DFT results

When splitting of chemisorbed HCO into adsorbed CH and an oxygen adatom on Si-terminated NbSi₂(101̄2) is calculated with RPBE//rev-vdW-DF2, the energy barrier for the surface reaction from the adsorbed initial state is 0.34 eV.
When HfCl4 adsorbed on a full inhibitor layer of aniline (bound by aniline + OH* → C6H6N* + H2O; 4.5 per nm²), less one molecule per cell, on OH-terminated amorphous Al₂O₃ (7.2 OH nm⁻²) (surface cell area 1.11 nm²) is calculated with rev-vdW-DF2//r²SCAN+rVV10 (remark: not checked against measurements; one patch of a glass that a learned potential made; the slab has a lower form), the adsorption energy of the intact molecule, negative when bound is -1.10 eV.
We ran binary-encounter-Bethe (BEB) theory on Hartree-Fock orbitals with an ωB97M-V threshold on gaseous SnF4(PH3) (name: tetrafluoro(phosphine)tin) (remark: not checked against measurements) and found that its total cross section for ionization by electron impact at 100 eV is 10.1 Å², its total cross section for ionization by electron impact at 200 eV is 8.91 Å², its total cross section for ionization by electron impact at 500 eV is 5.70 Å² and its total cross section for ionization by electron impact at 1000 eV is 3.58 Å².
When the second transition state in the aqueous cleavage of the Si-O bond of Si(OH)2F-OSi(OH)3 (a cluster model of SiO2) by OH⁻ with N(CH3)4⁺ (3 further explicit waters, etchant at 1 mol/L, its parts already together, associative path; at this point: Si-O breaks) is calculated with ωB97M-V/SMD//B3LYP-D4, the Wiberg bond index (WBI) for the Si-O bond to the departing group is 0.19, the IAO charge on the central Si atom is 1.95 e and the IAO-derived partial atomic charge on the O being displaced is -1.06 e.